Calculated properties

Li2TeI6, neutral Li vacancy in a sheet, 63-atom cell
functional: r²SCAN
work function: 6.61 eV

SnGaAuZr (space group No. 47), neutral antisite Au on the Zr sublattice, calculated in a cell of 32 atoms
functional: optPBE-vdW
DOS within ~0.4 eV of E<sub>F</sub>: 0.446 states/eV per atom

Pt<sub>2</sub>Sn<sub>3</sub>S<sub>10</sub> (space group No. 12), two-dimensional structure, N = 2 layers
functional: HISS
computed direct gap E<sub>g</sub>,dir: 2.772 eV
directionally averaged hole effective mass (harmonic mean): 1.420 m0

AuLaS<sub>2</sub> (space group No. 12), (0 1 0)-oriented surface, 9.2 Å thick
functional: GGA-PBEsol
surface energy: 0.51 J/m^2

Ag<sub>3</sub>CuAc<sub>4</sub>O<sub>4</sub>SeS<sub>3</sub> (space group No. 8)
functional: HSE06
energy relative to the composition-weighted average of Ac<sub>4</sub>Cu<sub>4</sub>O<sub>4</sub>SeS<sub>3</sub> and Ac<sub>4</sub>Ag<sub>4</sub>O<sub>4</sub>SeS<sub>3</sub> in their I4mm forms: 8.992 meV atom⁻¹

Hg<sub>2</sub>Cd<sub>2</sub>S<sub>3</sub>Te (space group No. 6), neutral antisite Cd on the Hg sublattice (next to 3 S and 1 Te), calculated in a cell of 32 atoms
functional: HSE06
computed largest energy gap near the Fermi level: 0.550 eV
computed electronic gap between occupied and empty levels: 0.550 eV

δ-Al<sub>3</sub>Pd<sub>2</sub> (space group No. 164), Ge at the Pd position, doped with 3.57% germanium
functional: MS1
DOS within ~0.4 eV of E<sub>F</sub>: 0.216 states/eV per atom

Cu<sub>7</sub>Cr (space group No. 225)
functional: r²SCAN
DOS within ~0.4 eV of E<sub>F</sub>: 0.323 states/eV per atom
spin polarisation of the electronic states near the Fermi level: -9.50 %
highest spin magnetic moment among all atomic sites: 3.563 μB

AlNi<sub>3</sub>U<sub>2</sub> (space group No. 194), (10-10)-oriented surface, 8.9 Å thick
functional: GGA-PBEsol
average distance from each atom to its closest neighbor: 2.454 Å
separation of the film's two opposite outermost atomic planes: 7.511 Å
closest atom–atom distance: 2.367 Å

InZnLaMg (space group No. 216)
functional: r²SCAN
a-axis lattice constant: 7.316 Å

MgPtPdAg (space group Pmmm), neutral Pd-on-Pt antisite, 32-atom cell, from the pure elements
functional: r²SCAN
defect formation enthalpy ΔH<sub>f</sub>: 0.10 eV

Ti3GaC (space group R-3m), Ge substituting for Ga, 1 in 7
functional: r2SCAN+SOC
DOS within ~0.4 eV of E<sub>F</sub>: 0.666 states/eV per atom

Pd<sub>2</sub>MgAs (space group No. 62), (0 0 1)-oriented surface, 5.6 Å thick
functional: r²SCAN
work function: 4.52 eV

Ni<sub>4</sub>Ru<sub>3</sub>Mo (space group No. 8), neutral Ru-site vacancy (next to 3 Mo, 3 Ni and 6 Ru), 24-atom supercell, referenced to the pure elements
functional: HSE06
remark: doubtful: it includes the strain energy of another functional's geometry
defect formation enthalpy ΔH<sub>f</sub>: 1.84 eV

Ga<sub>5</sub>RhSc (space group No. 123), Ni at the Rh position, sublattice concentration 1/4
functional: HSE03
DOS within ~0.4 eV of E<sub>F</sub>: 0.260 states/eV per atom

InAg<sub>4</sub>Au (space group No. 156), (11-20)-oriented surface, 5.9 Å thick
functional: HSE06
work function: 4.23 eV

Zn<sub>3</sub>Cd<sub>2</sub>S<sub>2</sub>Se<sub>3</sub> (space group No. 160)
functional: r2SCAN+D4
average volume per atom: 23.5 A^3/atom

Pb<sub>4</sub>Mg<sub>3</sub>Se<sub>7</sub> (space group No. 12), neutral Mg-site vacancy (site 1 of 2), 42-atom supercell, referenced to the pure elements
functional: GGA-PBEsol
defect formation enthalpy ΔH<sub>f</sub>: 3.01 eV

2H-CuScO<sub>2</sub> (space group No. 194), Lu at the Sc position, doped with 5.56% lutetium
functional: optB88-vdW
computed largest energy gap near the Fermi level: 2.404 eV
computed electronic gap between occupied and empty levels: 2.404 eV
experiment: undoped CuScO2 (phase not stated): band gap = 3.5 eV

Sr2Cu2In2Se5S (space group Cm)
functional: r²SCAN
average volume per atom: 23.5 A^3/atom

GaCu<sub>2</sub>Au<sub>6</sub> (space group No. 12), neutral antisite Au on the Cu sublattice, calculated in a cell of 36 atoms
functional: HISS
DOS within ~0.4 eV of E<sub>F</sub>: 0.221 states/eV per atom

Ag<sub>2</sub>GeS<sub>3</sub> (space group No. 8), Be at the Ge position, sublattice concentration 1/6
functional: r2SCAN+D3(BJ)-ATM
remark: doubtful
total magnetic moment per cell: 0.434 μB
highest spin magnetic moment among all atomic sites: 0.051 μB

Pt4AgCu5 (space group P4/mmm), (101) surface, 8.1 Å film
functional: optPBE-vdW
DOS within ~0.2 eV of E<sub>F</sub>: 0.788 states/eV per atom

YHOSe (space group P21/m), (100) surface, 20.6 Å film
functional: GGA-PBEsol
computed energy band gap: 2.07 eV

GaCuZr (space group No. 216)
functional: r²SCAN
DOS within ~0.2 eV of E<sub>F</sub>: 0.070 states/eV per atom

Cu<sub>2</sub>NiCo (space group No. 166)
functional: EAM (force field)
remark: without LO-TO splitting
maximum zone-center phonon frequency (no LO-TO splitting): 303 1/cm

Pb<sub>4</sub>S<sub>2</sub>SeTe (space group No. 166)
functional: MACE-MPA-0 (machine-learned potential)
wavenumber of the lowest-lying optical phonon at the Brillouin zone centre (negative if imaginary): 29.26 1/cm

CuNiCo<sub>2</sub> (space group No. 156), (11-20)-oriented surface, 3.7 Å thick
functional: r²SCAN
DOS within ~0.2 eV of E<sub>F</sub>: 0.609 states/eV per atom
highest spin magnetic moment among all atomic sites: 2.142 μB

Cu<sub>4</sub>Pt<sub>5</sub>W (space group No. 123), (1 1 0)-oriented surface, 5.9 Å thick
functional: GGA-PBEsol
work function: 5.31 eV

CdLiPSe<sub>4</sub> (space group No. 82), (1 0 0)-oriented surface, 6.2 Å thick
functional: MGGAC
conduction band minimum below the vacuum level: 3.66 eV

Pt<sub>2</sub>IrNb<sub>3</sub> (space group No. 123), (1 0 1)-oriented surface, 8.2 Å thick
functional: HSE06
DOS within ~0.2 eV of E<sub>F</sub>: 0.699 states/eV per atom

ZnRh<sub>4</sub>Zr<sub>2</sub>Sc (space group No. 166), Li at the Zn position, sublattice concentration 1/4
functional: PET-MAD-S 1.6 (machine-learned potential)
ΔE<sub>sub</sub>: 0.28 eV